First-principles data

When CdHgSTe (#156) (+1% uniaxial deformation along [0001], cell otherwise fixed) is calculated with SevenNet-0+D3(BJ) (machine-learned potential), the lowest zone-centre optic mode frequency (negative when imaginary) is 22.86 cm-1.